{"compound": "Mn₃Pd₁₂Te", "space_group": "P4/mmm", "method": "DFT-r2SCAN", "mean Bader basin volume (Mn) [Å³]": 10.9, "mean Bader basin volume (Pd) [Å³]": 16.1, "mean Bader basin volume (Te) [Å³]": 18.6}
{"compound": "CaRu2GaP", "space_group": "I4mm", "method": "DFT-r2SCAN", "mean Bader basin volume (Ca) [Å³]": 13.1, "mean Bader basin volume (Ru) [Å³]": 19.2, "mean Bader basin volume (Ga) [Å³]": 16.0, "mean Bader basin volume (P) [Å³]": 17.6}
{"compound": "CsBr₂", "space_group": "I4/mmm", "method": "r2SCAN+rVV10", "mean Bader basin volume (Cs) [Å³]": 38.8, "mean Bader basin volume (Br) [Å³]": 40.2}
{"compound": "VCoRhGa", "space_group": "F-43m", "method": "DFT-r2SCAN", "mean Bader basin volume (V) [Å³]": 9.6, "mean Bader basin volume (Co) [Å³]": 12.3, "mean Bader basin volume (Rh) [Å³]": 17.6, "mean Bader basin volume (Ga) [Å³]": 12.0}
{"compound": "CaCuGe", "space_group": "P6₃/mmc", "method": "DFT-r2SCAN", "mean Bader basin volume (Ca) [Å³]": 14.1, "mean Bader basin volume (Cu) [Å³]": 19.7, "mean Bader basin volume (Ge) [Å³]": 27.8}
{"compound": "TiNi₇Sb₂As₂", "space_group": "I4/mmm", "method": "DFT-r2SCAN", "mean Bader basin volume (Ti) [Å³]": 8.9, "mean Bader basin volume (Ni) [Å³]": 12.7, "mean Bader basin volume (Sb) [Å³]": 22.2, "mean Bader basin volume (As) [Å³]": 20.5}
{"compound": "W₂Mn₂₁C₆", "space_group": "Fm3̄m", "method": "DFT-r2SCAN", "mean Bader basin volume (W) [Å³]": 16.4, "mean Bader basin volume (Mn) [Å³]": 10.2, "mean Bader basin volume (C) [Å³]": 9.5}
{"compound": "HgCdTe₂", "space_group": "P3m1", "method": "r2SCAN+rVV10", "mean Bader basin volume (Hg) [Å³]": 29.7, "mean Bader basin volume (Cd) [Å³]": 24.6, "mean Bader basin volume (Te) [Å³]": 42.1}
{"compound": "V₄W₅Mo", "space_group": "P4/mmm", "method": "DFT-r2SCAN", "mean Bader basin volume (V) [Å³]": 10.2, "mean Bader basin volume (W) [Å³]": 18.3, "mean Bader basin volume (Mo) [Å³]": 14.7}
{"compound": "Th₃In₅", "space_group": "Cmcm", "method": "DFT-r2SCAN", "mean Bader basin volume (Th) [Å³]": 27.2, "mean Bader basin volume (In) [Å³]": 28.1}
{"compound": "MgNiCuZn", "space_group": "F4̄3m", "method": "DFT-r2SCAN", "mean Bader basin volume (Mg) [Å³]": 5.1, "mean Bader basin volume (Ni) [Å³]": 16.6, "mean Bader basin volume (Cu) [Å³]": 16.0, "mean Bader basin volume (Zn) [Å³]": 14.1}
{"compound": "EuIr₂Ga₈", "space_group": "Pbam", "method": "DFT-r2SCAN", "mean Bader basin volume (Eu) [Å³]": 19.4, "mean Bader basin volume (Ir) [Å³]": 21.5, "mean Bader basin volume (Ga) [Å³]": 16.1}
{"compound": "Cr₂FeZnN", "space_group": "P4/mmm", "method": "DFT-r2SCAN", "mean Bader basin volume (Cr) [Å³]": 11.2, "mean Bader basin volume (Fe) [Å³]": 11.9, "mean Bader basin volume (Zn) [Å³]": 15.6, "mean Bader basin volume (N) [Å³]": 9.2}
{"compound": "Ca₂Cu₃Ga₄", "space_group": "Fmmm", "method": "DFT-r2SCAN", "mean Bader basin volume (Ca) [Å³]": 13.8, "mean Bader basin volume (Cu) [Å³]": 16.8, "mean Bader basin volume (Ga) [Å³]": 20.7}
{"compound": "Ba₂PtZn₆Al", "space_group": "R3̄m", "method": "DFT-r2SCAN", "mean Bader basin volume (Ba) [Å³]": 29.0, "mean Bader basin volume (Pt) [Å³]": 27.0, "mean Bader basin volume (Zn) [Å³]": 20.2, "mean Bader basin volume (Al) [Å³]": 19.4}
{"compound": "RbKFe2P2", "space_group": "P4mm", "method": "r2SCAN+rVV10", "mean Bader basin volume (Rb) [Å³]": 39.8, "mean Bader basin volume (K) [Å³]": 42.9, "mean Bader basin volume (Fe) [Å³]": 12.2, "mean Bader basin volume (P) [Å³]": 28.2}
{"compound": "Y₃InO", "space_group": "P4/nmm", "method": "DFT-r2SCAN", "mean Bader basin volume (Y) [Å³]": 19.1, "mean Bader basin volume (In) [Å³]": 43.0, "mean Bader basin volume (O) [Å³]": 13.6}
{"compound": "Co₃Ni₃Cu", "space_group": "P6₃/m", "method": "DFT-r2SCAN", "mean Bader basin volume (Co) [Å³]": 10.6, "mean Bader basin volume (Ni) [Å³]": 10.9, "mean Bader basin volume (Cu) [Å³]": 10.7}
{"compound": "TlAg₅Te₄", "space_group": "Immm", "method": "r2SCAN+rVV10", "mean Bader basin volume (Tl) [Å³]": 27.1, "mean Bader basin volume (Ag) [Å³]": 23.0, "mean Bader basin volume (Te) [Å³]": 32.7}
{"compound": "Cs₂RbYBr₆", "space_group": "P2₁/c", "method": "r2SCAN+rVV10", "mean Bader basin volume (Cs) [Å³]": 40.7, "mean Bader basin volume (Rb) [Å³]": 27.9, "mean Bader basin volume (Y) [Å³]": 14.6, "mean Bader basin volume (Br) [Å³]": 44.5}
{"compound": "Rb₂Sn₂Ge₂O₇", "space_group": "P3̄m1", "method": "DFT-r2SCAN", "mean Bader basin volume (Rb) [Å³]": 24.6, "mean Bader basin volume (Sn) [Å³]": 26.5, "mean Bader basin volume (Ge) [Å³]": 8.1, "mean Bader basin volume (O) [Å³]": 16.5}
{"compound": "Ba₂Ge", "space_group": "Fm3̄m", "method": "DFT-r2SCAN", "mean Bader basin volume (Ba) [Å³]": 35.5, "mean Bader basin volume (Ge) [Å³]": 58.0}
{"compound": "TiMnPt2Ga2", "space_group": "P-3m1", "method": "DFT-r2SCAN", "mean Bader basin volume (Ti) [Å³]": 10.3, "mean Bader basin volume (Mn) [Å³]": 11.5, "mean Bader basin volume (Pt) [Å³]": 21.9, "mean Bader basin volume (Ga) [Å³]": 12.5}
{"compound": "Ca2CeHfAs4", "space_group": "P2/m", "method": "DFT-r2SCAN", "mean Bader basin volume (Ca) [Å³]": 14.1, "mean Bader basin volume (Ce) [Å³]": 19.8, "mean Bader basin volume (Hf) [Å³]": 14.9, "mean Bader basin volume (As) [Å³]": 33.6}